Calculated properties

MoCo5Si4 (P4/mmm) | MS-B86bl | DOS near E_F (about ±0.2 eV) 0.324 states/eV per atom | spin polarisation near the Fermi level 44.09 % | largest on-site spin moment 0.863 μB
Hf₄ZrS₉Te (P3m1, no. 156), (0001) biaxial strain, ε = -0.5% | r²SCAN+D3(BJ) | lattice strain perpendicular to the (0001) planes 0.216 %
As₂Te₅ (C2/m, no. 12), (100) biaxial strain, ε = -1% | r²SCAN+D3(BJ) | lattice parameter a 13.99 Å | b-axis length 3.969 Å | c lattice constant 9.400 Å | crystallographic density D_x 5.893 g/cm³ | average nearest-neighbor distance ⟨d_NN⟩ 2.713 Å | shortest bond length from Te to its first coordination sphere 2.665 Å
NbPtS₂Se₂ (R3m, no. 160), 3 GPa | mBEEF | DOS near E_F (about ±0.2 eV) 0.498 states/eV per atom